Computed values

a regular Si-O bond near the interface of amorphous SiO2 on amorphous InGaZnO4, 0.4 Å into the amorphous InGaZnO4 from interface 1, total charge 0, reaction: among the atoms of Si-O + a free H atom, a step that breaks In-O, In-O and Zn-O and forms In-O, Zn-O, Zn-O and O-H
functional: LC-ωPBE
remark: one path at one site in one model; not checked against measurements
energy of the initial state relative to the neutral site alone and a free H atom: 0.48 eV

O vacancy near the interface of monoclinic HfO₂(001) on amorphous SiO₂, 6.0 Å into the amorphous SiO2 from interface 1, total charge 0, reaction: Si-Si + a free H atom → Si• + H-Si, or a bridge of H
functional: HISS
remark: one path at one site in one model; not checked against measurements
energy of the initial state relative to the neutral site alone and a free H atom: 0.04 eV
energy of the transition state relative to the neutral site alone and a free H atom: 0.12 eV
energy of the final state relative to the neutral site alone and a free H atom: -0.54 eV